First-principles data

compound & symmetry & system & functional & remark & result \\
\hline
a-C:H network whose H atomic fraction is 36% (represented by C96H54) & - & one NO molecule, lowest-energy solute site in one amorphous cell, centred 1.66 Å from the nearest atom of the solute-free host, minimum solute–host separation r(O–H) = 1.96 Å & rev-vdW-DF2 on r2SCAN+rVV10 geometries & not checked against measurements; the glass is a bond-switching model; the search can miss sites where the gas takes an electron or reacts & incorporation energy E_inc (free-gas reference, negative means bound) -0.09 eV \\
a-SiC:H with 42 at.% H (modeled as Si40C44H60) & - & one Ne atom, lowest-energy solute site in one amorphous cell, centred 2.33 Å from the nearest atom of the solute-free host, minimum solute–host separation r(Ne–H) = 2.38 Å & r2SCAN on r2SCAN+rVV10 geometries & not checked against measurements; the glass is a bond-switching model & incorporation energy E_inc (free-gas reference, negative means bound) 0.00 eV \\
MoP & P-6m2 & Ru on Mo's site & RPBE on r2SCAN geometries & not checked against measurements & Ru impurity formation energy, referenced to bulk Ru and bulk Mo 0.84 eV \\
additional lanthanum atom in the amorphous W2N matrix & - & atom relaxed after insertion at the largest voids, unweighted mean over sites & r²SCAN & not checked against measurements; a learned potential made the glass & solution energy relative to bulk La -1.61 eV \\
Ru & P63/mmc & substitutional Cu dopant & optB86b-vdW on r2SCAN geometries & not checked against measurements & solution energy of Cu relative to bulk Cu 0.94 eV \\
TaC & Fm-3m & Si on Ta's site, rich limits set by the pure elements or spontaneous vacancies, ignoring other compounds & optB86b-vdW on r2SCAN geometries & not checked against measurements & solution energy of Si under Ta-rich conditions, relative to bulk Si 2.58 eV; solution energy of Si under C-rich conditions, relative to bulk Si 1.98 eV \\
N2 Ta1 Ti1 & I41/amd & substitutional Ru impurity at the Ti site, ordered alloy & optB86b-vdW on r2SCAN geometries & not checked against measurements & Ru impurity formation energy, referenced to bulk Ru and bulk Ti 4.94 eV \\
Si2 Ti1 & Cmcm & O bound to the Ti vacancy, O coordinated by 3 Si, vacancy formation energy included, O referenced to O2 gas and removed Ti to elemental Ti & r2SCAN+rVV10 on rescaled r2SCAN geometries & not checked against measurements & solution energy E_sol excluding zero-point energy 1.19 eV; solution energy including r2SCAN zero-point energy 1.22 eV \\
one Rh interstitial in organosilicate glass (SiCOH) with one CH3 per Si & - & charge -1, Fermi level at the gap centre, ⟨lowest-energy site⟩ averaged over the simulation cells & r2SCAN+rVV10 on r2SCAN geometries & not checked against measurements; the glass is a bond-switching model & solution energy relative to bulk Rh 4.62 eV; dissolution energy with respect to a free Rh atom -1.17 eV \\
SiO2 glass with six Si atoms per OH group (represented by Si36O75H6) & - & one H2 molecule, lowest-energy solute site in one amorphous cell, centred 2.58 Å from the nearest atom of the solute-free host, minimum solute–host separation r(H–H) = 2.48 Å & r2SCAN+rVV10 & not checked against measurements; the glass is a bond-switching model & incorporation energy E_inc (free-gas reference, negative means bound) -0.13 eV; zero-point energy correction to the solution energy 0.06 eV \\
added cobalt atom in borosilicate glass with B:Si = 4:15 & - & charge +2, Fermi level at the gap centre, ⟨lowest-energy site⟩ averaged over the simulation cells & PBEsol on r2SCAN geometries & not checked against measurements; the glass is a bond-switching model & solution energy relative to bulk Co 5.23 eV; dissolution energy with respect to a free Co atom -0.59 eV \\
C1 W1 & P-6m2 & substitutional Cu impurity at the W site & r²SCAN & not checked against measurements & Cu impurity formation energy, referenced to bulk Cu and bulk W 4.64 eV \\
additional lanthanum atom in the amorphous Ga2O3 matrix & - & charge +1, Fermi level at the gap centre, ⟨lowest-energy site⟩ averaged over the simulation cells & HSE06 on r2SCAN geometries & not checked against measurements; a learned potential made the glass & dissolution energy with respect to a free La atom -9.42 eV \\
amorphous SiOCN with 11% H (modelled as Si40O40N18C10H14) & - & one He atom, at one cell's lowest site, centred 2.88 Å from the nearest atom of the undisturbed glass, closest contact He to H 2.87 Å & PBE0-D3(BJ) on r2SCAN+rVV10 geometries & not checked against measurements; the glass is a bond-switching model & incorporation energy E_inc (free-gas reference, negative means bound) -0.05 eV \\
amorphous Nb2O5 & - & one H2 molecule, at one cell's lowest site, centred 2.79 Å from the nearest atom of the undisturbed glass, closest contact H to O 2.54 Å & r2SCAN on r2SCAN+rVV10 geometries & not checked against measurements; a learned potential made the glass & incorporation energy E_inc (free-gas reference, negative means bound) -0.02 eV \\
Sr dissolved interstitially in a-SiCN:H with 39% H & - & charge +2, Fermi level at the gap centre, ⟨lowest-energy site⟩ averaged over the simulation cells & PBEsol on r2SCAN geometries & not checked against measurements; the glass is a bond-switching model; the glass settled further in some cells & solution energy relative to bulk Sr -0.08 eV; dissolution energy with respect to a free Sr atom -1.89 eV \\
an extra Al atom in amorphous Si2N2O & - & charge +3, Fermi level at mid-gap, mean over cells' lowest sites & r²SCAN & not checked against measurements; a learned potential made the glass; the guest binds to a flaw of the glass in some cells & solution energy relative to bulk Al 2.63 eV; dissolution energy with respect to a free Al atom -0.96 eV \\
Rh & Fm-3m & interstitial H, most stable site, H next to 6 Rh, H taken from H2 gas & RPBE on rescaled r2SCAN geometries & - & solution energy E_sol excluding zero-point energy 0.35 eV; solution energy including r2SCAN zero-point energy 0.34 eV \\
amorphous organosilicate dielectric (SiCOH) with a CH2 bridge fraction of 0.25 (model composition Si32C16O48H32) & - & one NH3 molecule, lowest-energy solute site in one amorphous cell, centred 2.35 Å from the nearest atom of the solute-free host, minimum solute–host separation r(H–O) = 2.16 Å & r2SCAN on r2SCAN+rVV10 geometries & not checked against measurements; the glass is a bond-switching model & incorporation energy E_inc (free-gas reference, negative means bound) -0.30 eV \\
additional silicon atom in the amorphous WN matrix & - & atom relaxed after insertion at the largest voids, unweighted mean over sites & PBEsol on r2SCAN geometries & not checked against measurements; a learned potential made the glass & solution energy relative to bulk Si -0.41 eV \\
vitreous SiO2 & - & one HCl molecule, lowest-energy solute site in one amorphous cell, centred 3.35 Å from the nearest atom of the solute-free host, minimum solute–host separation r(H–O) = 2.17 Å & rev-vdW-DF2 on r2SCAN+rVV10 geometries & not checked against measurements; a learned potential made the glass & incorporation energy E_inc (free-gas reference, negative means bound) -0.38 eV \\
organosilicate glass (SiCOH) with CH3/Si = 1/3 (Si30C10O55H30 model) & - & one CH4 molecule, lowest-energy solute site in one amorphous cell, centred 2.38 Å from the nearest atom of the solute-free host, minimum solute–host separation r(H–H) = 2.27 Å & PBE0-D3(BJ) on r2SCAN+rVV10 geometries & not checked against measurements; the glass is a bond-switching model & incorporation energy E_inc (free-gas reference, negative means bound) -0.28 eV \\
Al3 Sc1 & Pm-3m & substitutional Mn impurity at the Al site & RPBE on r2SCAN geometries & not checked against measurements & Mn impurity formation energy, referenced to bulk Mn and bulk Al 0.36 eV \\
Mo & Im-3m & interstitial P, most stable site, P next to 6 Mo, P taken from PH3 with release of H2 & r2SCAN+rVV10 on rescaled r2SCAN geometries & not checked against measurements & solution energy E_sol excluding zero-point energy 3.83 eV; solution energy including r2SCAN zero-point energy 3.68 eV \\
additional tungsten atom in the amorphous TaC matrix & - & atom relaxed after insertion at the largest voids, unweighted mean over sites & PBEsol on r2SCAN geometries & not checked against measurements; a learned potential made the glass; the glass settled further at some sites & solution energy relative to bulk W -0.70 eV \\
additional iridium atom in the amorphous Si3N4 matrix & - & charge -1, Fermi level at the gap centre, ⟨lowest-energy site⟩ averaged over the simulation cells & r2SCAN+rVV10 on r2SCAN geometries & not checked against measurements; a learned potential made the glass; the guest binds to a flaw of the glass in some cells; the glass settled further in some cells & solution energy relative to bulk Ir 1.76 eV; dissolution energy with respect to a free Ir atom -5.82 eV \\
amorphous SiOCN with 11% H and one added La atom & - & charge +1, Fermi level at the gap centre, ⟨lowest-energy site⟩ averaged over the simulation cells & r2SCAN+rVV10 on r2SCAN geometries & not checked against measurements; the glass is a bond-switching model & solution energy relative to bulk La -2.57 eV; dissolution energy with respect to a free La atom -6.78 eV \\
Si2 W1 & I4/mmm & substitutional Co impurity at the Si site & RPBE on r2SCAN geometries & not checked against measurements; may not be converged with the cell's size; the lone guest isn't fully relaxed & Co impurity formation energy, referenced to bulk Co and bulk Si 1.71 eV \\
Ni1 Si1 & Pnma & substitutional Na impurity at the Si site, chemical-potential range limited by precipitation of the pure elements or by vacancies forming spontaneously, without other compounds as competing phases & r²SCAN & not checked against measurements & solution energy of Na under Ni-rich conditions, relative to bulk Na 1.05 eV; solution energy of Na under Si-rich conditions, relative to bulk Na 1.99 eV \\
an extra Mo atom in amorphous Zr2Al2O7 & - & charge +5, Fermi level at mid-gap, mean over cells' lowest sites & r²SCAN & not checked against measurements; a learned potential made the glass & solution energy relative to bulk Mo 2.28 eV; dissolution energy with respect to a free Mo atom -3.33 eV \\
an extra Mo atom in amorphous Si4O5N2 & - & charge 0, mean over cells' lowest sites & r²SCAN & not checked against measurements; a learned potential made the glass & solution energy relative to bulk Mo 2.89 eV; dissolution energy with respect to a free Mo atom -2.72 eV \\
OSG (SiCOH) with one methyl group per Si atom (modeled as Si22C22O33H66) & - & one H2O molecule, lowest-energy solute site in one amorphous cell, centred 2.72 Å from the nearest atom of the solute-free host, minimum solute–host separation r(H–O) = 2.14 Å & r2SCAN on r2SCAN+rVV10 geometries & not checked against measurements; the glass is a bond-switching model & incorporation energy E_inc (free-gas reference, negative means bound) -0.40 eV \\